Interstitial Ge in TaN (P-6m2) was studied in optB86b-vdW on r2SCAN geometries (remark: not checked against measurements; it pushes an atom of N off its site), where its solution energy (against bulk Ge) equals 9.85 eV.
Within RPBE on r2SCAN geometries, Sn at the N position in trigonal Nb2N (P-31m, #162) (the lowest of the inequivalent sites, rich limits set by the pure elements or spontaneous vacancies, ignoring other compounds) (remark: not checked against measurements) is found to have a solution energy (Nb-rich, Sn from bulk Sn) of 5.90 eV and a solution energy (N-rich, Sn from bulk Sn) of 8.34 eV.
one additional Co atom in an amorphous SiOₓ network with x = 1.5 (charge -1, Fermi level at mid-gap, mean over cells' lowest sites) was studied in r²SCAN (remark: not checked against measurements; the glass is a bond-switching model), where its solution energy (against bulk Co) equals 2.43 eV and its solution energy (against a free Co atom) equals -2.19 eV.
an extra Au atom in organosilicate glass (SiCOH) with one methyl group to each Si (charge -1, Fermi level at mid-gap, mean over cells' lowest sites) was studied in HSE06 on r2SCAN geometries (remark: not checked against measurements; the glass is a bond-switching model), where its solution energy (against a free Au atom) equals 0.45 eV.
Within r²SCAN, S trapped at a vacancy of Al in Ni3Al (Pm-3m) (S next to 12 Ni, including the vacancy's formation, S taken from S2 gas, removed Al referred to the pure element) (remark: not checked against measurements; run without spin, though r2SCAN would give the crystal moments) is found to have a solution energy (without zero-point energy) of 1.52 eV and a solution energy (with zero-point energy) of 1.53 eV.
an extra Ni atom in amorphous Zn2SiO4 (charge 0, mean over cells' lowest sites) was studied in r²SCAN (remark: not checked against measurements; a learned potential made the glass; charge or spin leaves the guest in some cells), where its solution energy (against bulk Ni) equals 1.46 eV and its solution energy (against a free Ni atom) equals -3.13 eV.
Within RPBE on r2SCAN geometries, interstitially incorporated Bi in amorphous W50Si20N30 (relaxed from the largest voids, mean over sites) (remark: not checked against measurements; a learned potential made the glass) is found to have a solution energy (against bulk Bi) of 2.39 eV.
Within r2SCAN on r2SCAN+rVV10 geometries, one triplet O2 molecule in glassy As2Se3 (at one cell's lowest site, centred 2.86 Å from the nearest atom of the undisturbed glass, closest contact O to Se 3.15 Å) (remark: not checked against measurements; a learned potential made the glass; the search can miss sites where the gas takes an electron or reacts) is found to have a solution energy (from the free gas, negative if bound) of 0.05 eV.
Within RPBE on r2SCAN geometries, Rh on W's site in WSi2 (I4/mmm) (remark: not checked against measurements; may not be converged with the cell's size) is found to have a solution energy (against bulk Rh and bulk W) of 0.75 eV.
Within PBEsol on rescaled r2SCAN geometries, S trapped at a vacancy of Sc in ScAl (Pm-3m) (S next to 7 Sc and 3 Al, one Al atom moved from its own site to a site of Sc, including the vacancy's formation, S taken from H2S with release of H2, removed Sc referred to the pure element) (remark: not checked against measurements) is found to have a solution energy (without zero-point energy) of 0.23 eV and a solution energy (with zero-point energy from r2SCAN) of 0.14 eV.
Cd at the N position in trigonal Ta2N (P-31m, #162) (the lowest of the inequivalent sites, rich limits set by the pure elements or spontaneous vacancies, ignoring other compounds) was studied in r²SCAN (remark: not checked against measurements), where its solution energy (Ta-rich, Cd from bulk Cd) equals 7.30 eV and its solution energy (N-rich, Cd from bulk Cd) equals 10.39 eV.
Within RPBE on r2SCAN geometries, Ta at the Nb position in hexagonal NbB2 (P6/mmm, #191) (remark: not checked against measurements) is found to have a solution energy (against bulk Ta and bulk Nb) of 0.21 eV.